We ran DFT (PBEsol) on CrW2CN2 in Amm2 (+0.5% uniaxial strain along [100]) and found that its density of states within about 0.2 eV of the Fermi level is 0.472 states/eV per atom, its energy relative to the unstrained cell is 0.626 meV/atom and its uniaxial stress, positive in tension is 4.359 GPa.
When ordered MnS0.5Te0.5 in P3m1 (on the lattice of Cd2STe) is calculated with DFT (PBEsol) (remark: doubtful), the density of states within about 0.2 eV of the Fermi level is 0.286 states/eV per atom and the spin polarisation near the Fermi level is -41.94 %.
When LaPd2Sb2 in P4/nmm (+3.38% shear strain between [110] and [001]) is calculated with DFT (PBEsol) (remark: doubtful: the cells may differ in a second way, such as a distortion that only some of them made, so their differences needn't come from the stated change), the density of states within about 0.2 eV of the Fermi level is 0.379 states/eV per atom.
We ran DFT (PBEsol) on Na2LaBiSb in P4/nmm (remark: doubtful) and found that its density of states within about 0.2 eV of the Fermi level is 0.176 states/eV per atom.
We ran DFT-LDA on NbMoN2 in P-3m1 (+2% biaxial strain in the (11-20) plane) and found that its density of states within about 0.2 eV of the Fermi level is 0.419 states/eV per atom.
When LiAl3 in P63/mmc is calculated with optB86b-vdW (remark: doubtful), the density of states within about 0.2 eV of the Fermi level is 0.351 states/eV per atom.
We ran DFT (PBE) on Ti2CN in Pmmn (+1.6% uniaxial strain along [010]) and found that its density of states within about 0.2 eV of the Fermi level is 0.302 states/eV per atom.
We ran LDA (VWN) on Ta3CN2 in R32 and found that its density of states within about 0.2 eV of the Fermi level is 0.433 states/eV per atom.
We ran DFT (PBE) on HfWN2 in P-6m2 (+2.4% biaxial strain in the (0001) plane, other dimensions held) and found that its density of states within about 0.2 eV of the Fermi level is 0.334 states/eV per atom, its mean Fermi velocity is 2.659 10⁵ m/s, its energy relative to the unstrained cell is 26.56 meV/atom and its mean in-plane stress, positive in tension is 15.54 GPa.
We ran WC on Ni in Fm-3m and found that its density of states within about 0.2 eV of the Fermi level is 1.713 states/eV per atom, its mean Fermi velocity is 2.780 10⁵ m/s, its spin polarisation near the Fermi level is -79.08 %, its largest spin moment on one atom is 0.632 μB, its elastic constant C11 is 279.0 GPa and its elastic constant C12 is 176.4 GPa. In experiments on Ni (Fm-3m), the ordered moment is 0.6 μB (fcc, for Ni, 0 K, neutron diffraction), the C11 is 246.5 GPa (fcc) and the C12 is 154.9 GPa (fcc, 298 K).
When Heusler LiRhGa2 is calculated with DFT (PBEsol), the density of states within about 0.2 eV of the Fermi level is 0.382 states/eV per atom, the mean Fermi velocity is 8.315 10⁵ m/s, the shear modulus (Hill average) is 42.24 GPa, the Young's modulus (Hill average) is 113.7 GPa, the elastic constant C11 is 140.8 GPa and the elastic constant C12 is 114.0 GPa.
We ran DFT (PBEsol) on ordered Si0.5Ge0.25Sn0.25 in P3m1 (-1.5% uniaxial strain along [1-100]) and found that its density of states within about 0.2 eV of the Fermi level is 0.130 states/eV per atom, its energy relative to the unstrained cell is 1.327 meV/atom and its uniaxial stress, positive in tension is -1.163 GPa.
When WNi2Al in Fm-3m (at 16 GPa) is calculated with AM05, the density of states within about 0.2 eV of the Fermi level is 0.609 states/eV per atom.
We ran DFT (PBEsol) on ZnCdW2O6 in R32 (-3% biaxial strain in the (0001) plane) and found that its density of states within about 0.2 eV of the Fermi level is 0.452 states/eV per atom, its energy relative to the unstrained cell is 13.61 meV/atom and its mean in-plane stress, positive in tension is -4.816 GPa.
We ran DFT (PBE) on Bi3Sb2Te5 in R-3m (at 3 GPa) and found that its density of states within about 0.2 eV of the Fermi level is 0.520 states/eV per atom.
When NbP in F-43m is calculated with revPBE, the density of states within about 0.2 eV of the Fermi level is 1.109 states/eV per atom, the mean Fermi velocity is 2.908 10⁵ m/s and the energy relative to the I41md structure is 921.5 meV/atom.
When FePtMn2 in F-43m is calculated with DFT (PBEsol), the density of states within about 0.2 eV of the Fermi level is 1.203 states/eV per atom, the mean Fermi velocity is 1.888 10⁵ m/s, the spin polarisation near the Fermi level is 30.82 % and the largest spin moment on one atom is 2.800 μB.
When AgSnF6 in P-1 is calculated with DFT (PBEsol), the density of states within about 0.2 eV of the Fermi level is 0.612 states/eV per atom.
When IrPt3Si4 in Pm is calculated with DFT (PBEsol), the density of states within about 0.2 eV of the Fermi level is 0.228 states/eV per atom.
We ran DFT (PBE) on HfNbCN in R3m and found that its density of states within about 0.2 eV of the Fermi level is 0.339 states/eV per atom and its mean Fermi velocity is 6.518 10⁵ m/s.
When rock-salt ZrC in Fm-3m is calculated with AM05, the density of states within about 0.2 eV of the Fermi level is 0.154 states/eV per atom and the mean Fermi velocity is 5.610 10⁵ m/s.
We ran DFT-LDA on L12 MnNi3 in Pm-3m and found that its density of states within about 0.2 eV of the Fermi level is 1.309 states/eV per atom, its spin polarisation near the Fermi level is 22.83 % and its largest spin moment on one atom is 2.783 μB. In experiments on MnNi3 (Pm-3m), the ordered moment is 3.18 μB (Cu3Au type, ordered, for Mn, 298 K, neutron diffraction).
We ran DFT (PBE) on AlGaNAs in R3m and found that its density of states within about 0.2 eV of the Fermi level is 0.284 states/eV per atom and its mean Fermi velocity is 6.661 10⁵ m/s.
When Ga3NAs2 in P3m1 (on the lattice of Ga3NSb2) is calculated with DFT (PBEsol), the density of states within about 0.2 eV of the Fermi level is 0.143 states/eV per atom.